## trigonal Ac2Br2Ge [P-3m1]
r2SCAN+rVV10 shifted to the HSE06 gap results
long-wavelength refractive index: 3.03
high-frequency dielectric constant: 9.20
refractive index at a wavelength of 589 nm: 2.58
long-wavelength birefringence: 0.564
optical birefringence at 589 nm: 0.782
direct absorption onset at α = 1 μm⁻¹: 0.93 eV

## Ca2CoRu3Si4 [P-4m2]
r2SCAN results
Co–Si nearest-neighbor distance: 2.33 angstrom
Ru–Si nearest-neighbor distance: 2.33 angstrom
Ca–Co nearest-neighbor distance: 3.17 angstrom